First-principles data

Q: What does a learned potential, in random cells that it relaxed and DFT didn't give for La2Yb2Sb3 (space group No. 199) (pair: La Yb)?
A: The energy of atomic ordering from a machine-learning force field (MLFF) is -20 meV atom⁻¹.